Computed values

- tetragonal SrTiN<sub>2</sub>(001) with a cubic NaCl(100) overlayer: r2SCAN+rVV10 work of separation 0.864 J/m², shortest distance across 2.65 Å, interface dipole 1.30 eV
- cubic CdTe(110) with a tetragonal HgI<sub>2</sub>(001) overlayer: r2SCAN+rVV10 work of separation 0.218 J/m², shortest distance across 3.48 Å, interface dipole -0.158 eV
- O<sub>3</sub>ScY (R3c): r²SCAN strain at the best match to GaN(0001) that keeps its symmetry 0.9 %, smallest cell that fits GaN(0001) within 2% 26 Å², strain at the best simple match to GaN(0001) that keeps its symmetry 0.9 %, strain at the best simple match to GaN(0001) 0.9 %
- monolayer SnS on Nb2CS2: r2SCAN+rVV10 unrelaxed work of separation 0.408 J/m², spacing 3.00 Å, work function of the contact 5.80 eV, change of vacuum level on adding the sheet -0.877 eV
- trirutile MgSb<sub>2</sub>O<sub>6</sub>(100) deposited on tetragonal TeO<sub>2</sub>(101): r2SCAN+rVV10 with HSE06 band edges valence offset (film less substrate) -1.77 eV, conduction offset (film less substrate) -2.62 eV
- Ir(001) on LaInO3(001) (orthorhombic perovskite structure): r2SCAN+rVV10 spacing 1.52 Å
- NaCl-type LiH(100) with a tetragonal ZrAl<sub>3</sub>(001) overlayer: r2SCAN+rVV10 shortest distance across 2.14 Å, interface dipole 1.06 eV
- cubic ScF<sub>3</sub>(110) deposited on cubic ZnGa<sub>2</sub>O<sub>4</sub>(110), coincidence cell 2: r2SCAN+rVV10 with HSE06 band edges valence offset (film less substrate) -2.97 eV, conduction offset (film less substrate) 1.40 eV
- cubic PbSe(100) with a cubic LiCl(100) overlayer, coincidence cell 2: r2SCAN+rVV10 work of separation 0.281 J/m², shortest distance across 2.95 Å, interface dipole -0.0699 eV
- R-3 CrCl3(0001) on R-3m NiCl2(0001): r2SCAN+rVV10 work of separation 0.236 J/m², shortest distance across 3.63 Å, interface dipole 0.0132 eV
- Pm-3m YB6(110) on Fm-3m LiF(100): r2SCAN+rVV10 shortest distance across 2.34 Å, interface dipole 1.17 eV
- 4H SiC(11-20) with a hcp Os(10-11) overlayer: r2SCAN+rVV10 shortest distance across 2.07 Å, interface dipole 0.0466 eV